When vacancy-ordered double perovskite Rb2HfCl6 (Fm-3m) is calculated with DFT (r2SCAN), the volume is 29.4 Å³ per atom.

When BaB2SnO6 (R-3) is calculated with MACE-MPA-0 (machine-learned potential), the volume is 13.4 Å³ per atom.